{"formula": "monoclinic AgCu2Al3", "sg": "C2, No. 5", "case": "(100) surface, thickness t = 6.8 Å", "xc": "PET-OMat-S (machine-learned potential)", "surface energy [J m⁻²]": 0.61}
{"formula": "hexagonal HfAuGa", "sg": "P-6m2, No. 187", "case": "(11-20) surface, thickness t = 4.5 Å", "xc": "PBE", "surface energy [J m⁻²]": 1.32}
{"formula": "orthorhombic Sr2Pt2Cd", "sg": "Immm, No. 71", "case": "(100) surface, thickness t = 4.5 Å", "xc": "MACE-MPA-0 (machine-learned potential)", "surface energy [J m⁻²]": 0.57}
{"formula": "orthorhombic TaW2", "sg": "Fmmm, No. 69", "case": "(001) surface, thickness t = 13.6 Å", "xc": "optB86b-vdW", "remark": "doubtful: it includes the strain energy of another functional's geometry", "surface energy [J m⁻²]": 3.59}
{"formula": "EuGe2-type calcium disilicide", "case": "(11-20) surface, thickness t = 3.9 Å", "xc": "PBE", "surface energy [J m⁻²]": 0.83}
{"formula": "monoclinic ordered Hf0.5Ti0.5Ge0.5Si1.5", "sg": "C2, No. 5", "case": "(100) surface, thickness t = 8.6 Å", "xc": "PBE", "remark": "doubtful: it includes the strain energy of another functional's geometry", "surface energy [J m⁻²]": 1.65}
{"formula": "monoclinic ordered Sn0.5Si2.5C", "sg": "Cm, No. 8", "case": "(010) surface, thickness t = 7.1 Å", "xc": "PET-OMAD-S (machine-learned potential)", "surface energy [J m⁻²]": 1.23}
{"formula": "hexagonal FeCo5", "sg": "P-6m2, No. 187", "case": "(11-20) surface, thickness t = 6.1 Å", "xc": "r²SCAN", "remark": "doubtful: it includes the strain energy of another functional's geometry", "surface energy [J m⁻²]": 2.31}